DFT results

formula; space group; case; functional; remark; result
wolframite-type MoNiO₄; P2/c; -2.4% [100] uniaxial strain; PET-OMat-S (machine-learned potential); not the ground state; lowest zone-center optical phonon frequency (negative if imaginary) 112.2 cm⁻¹
Cd4HgS5; I-4m2; -; LDA; -; effective mass of electrons 0.09 mₑ
Ba2LaNbO6; C2/m; -; HSE06; -; "d_min(La–first shell) 2.381 Å; distance from lanthanum to the furthest atom in its first coordination sphere 2.391 Å"
PtPdBa₂H₈; C2/m; -; DD-RSH-CAM; -; calculated band gap 3.6 eV
BaSr2ZrAl2O9; P-3m1; +0.5% biaxial strain in the (0001) plane; r²SCAN+SOC; -; "DOS within ~0.4 eV of E_F 0.619 states/eV per atom; strain energy E_s 0.595 meV/atom; mean in-plane stress σ_∥ (positive = tensile) 1.520 GPa"
SnSi₇; Pmm2; under 1 GPa; AM05; -; calculated minimum vertical band gap 0.305 eV
Sn₃S₄Se₂; C2/m; -; mBEEF; doubtful: it includes the strain energy of another functional's geometry; ΔH_f -0.4 eV atom⁻¹
Pb₅Si₃; Pm; -; r2SCAN; -; volume 33 Å³ per atom
MgCd₂SeTe₂; Cm; -; PET-MAD-S 1.6 (machine-learned potential); -; "lowest zone-center optical phonon frequency (negative if imaginary) 37.53 cm⁻¹; directionally averaged lattice thermal conductivity κ_L at room temperature 4.595 W m-1 K-1; lattice thermal conductivity (κ_xx + κ_yy + κ_zz)/3 at room temperature with one isotope per element 4.687 W m-1 K-1"
Al₂ZnSe₄; I-42m; -; HSE06; doubtful: it includes the strain energy of another functional's geometry; relative energy E_rel (reference: P-42m structure) -0.75 meV/atom
CuCaN; P4₂/mmc; -; HSE06; -; calculated minimum vertical band gap 1.492 eV
PtRh₂Sc; P4/mmm; -; r2SCAN; -; ΔH_f -0.8 eV atom⁻¹